Computed values

With PBEsol, we obtain for KHgAs in P6₃/mmc (r2SCAN-relaxed structure) (remark: without dispersion, so weakly bound layers or chains may lie too far apart; its Fermi surface is small, so slight doping could change this greatly; it has a gap, or nearly one, in some functional, so may be no metal) a product ρλ of resistivity and mean free path (constant mean free path, along a) of 272 ×10⁻¹⁶ Ω m², a product ρλ of resistivity and mean free path (constant mean free path, along c) of 4170 ×10⁻¹⁶ Ω m² and a product ρλ of resistivity and mean free path (constant mean free path, from the conductivity's mean over directions) of 395 ×10⁻¹⁶ Ω m².